[LAK] TiMoN2 (space group P3m1, trigonal), substitutional In on the Mo site (site 2 of 2), on 1 of 8 sublattice sites (remark: doubtful: it includes the strain energy of another functional's geometry): substitution energy = 2.97 eV